r2SCAN+rVV10 gives ZrH₂(101) on MgO(100) (remark: this method failed a lab check: work of separation) a work of separation of 1.01 J/m².
r2SCAN+rVV10 gives Fm-3m BaO(100) on Pca21 Bi2MoO6(100) a work of separation of 1.19 J/m², a shortest distance across of 2.11 Å and an interface dipole of -2.67 eV.
r2SCAN+rVV10 predicts that P42/nmc ZrO2(100) on F-43m BN(110) has a work of separation of 2.44 J/m², a shortest distance across of 1.53 Å and an interface dipole of -2.71 eV.
r2SCAN+rVV10 gives BeO(11-20) on RbSmO₂(10-14), lattice match 2 a work of separation of 0.936 J/m², a shortest distance across of 1.54 Å and an interface dipole of 1.95 eV.
r2SCAN+rVV10 gives Hf(0001) on hexagonal GaN(0001)B, lattice match 3 (remark: this method failed a lab check: work of separation) a work of separation of 5.07 J/m².
r2SCAN+rVV10 gives BaF₂(110) on Ag₂GeS₃(110) a work of separation of 0.465 J/m², a shortest distance across of 1.81 Å and an interface dipole of -1.38 eV.
r2SCAN+rVV10 gives rhombohedral Al₂O₃(0001) on IrF₃(0001) a work of separation of 2.67 J/m², a shortest distance across of 1.84 Å and an interface dipole of -0.957 eV.
r2SCAN+rVV10 gives perovskite CaSnO₃(100) on Ga₂AsP(112) [zincblende (110)] a work of separation of 1.44 J/m², a shortest distance across of 1.95 Å and an interface dipole of -0.990 eV.
r2SCAN+rVV10 predicts that MgF₂(100) on CsH(100) has a work of separation of 0.415 J/m², a shortest distance across of 1.96 Å and an interface dipole of 3.35 eV.
r2SCAN+rVV10 gives Pt(100) on ZrAl₃(001) a work of separation of 6.55 J/m², a shortest distance across of 2.50 Å and a contact potential of 1.53 eV.
r2SCAN+rVV10 gives NaBr(100) on Ba₃V₂O₈(0001) a work of separation of 0.395 J/m², a shortest distance across of 2.22 Å and an interface dipole of 1.94 eV.
r2SCAN+rVV10 gives ZnPdF₆(01-12) on HfO₂(010) (Pbca) a work of separation of 1.58 J/m², a shortest distance across of 1.93 Å and an interface dipole of 0.967 eV.
r2SCAN+rVV10 predicts that Li₂Te(110) on ScAuSn(110) has a work of separation of 1.17 J/m², a shortest distance across of 2.80 Å and an interface dipole of -1.15 eV.
r2SCAN+rVV10 predicts that Ir(111) on Cu₆Sn₅(100) has a work of separation of 3.31 J/m², a shortest distance across of 2.49 Å and a contact potential of 1.04 eV.
r2SCAN+rVV10 gives TaAs₂(100) on cubic CuI(110) (remark: this method failed a lab check: work of separation) a work of separation of 0.728 J/m².
r2SCAN+rVV10 gives CaBr₂(010) on CsH(100) a work of separation of 0.293 J/m², a shortest distance across of 2.28 Å and an interface dipole of 2.39 eV.